Calculated properties

RPBE//r2SCAN+rVV10 run on Cl-covered GaN(10-10) at a coverage of 6.1 Cl atoms/nm², starting from the clean surface, surface area of 0.99 nm² per cell (remark: a rebuilt layer, which a real surface needn't reach) finished: shift of the vacuum level from the unmodified surface, relative to the potential deep in the slab = 1.26 eV
RPBE//r2SCAN+rVV10 run on initially bare rutile GeO2(110), after replacing 2.8 O per nm² by 2 Br each, 1.07 nm² cell (remark: sensitive to the slab's thickness) finished: shift of the vacuum level from the unmodified surface, relative to the potential deep in the slab = -0.17 eV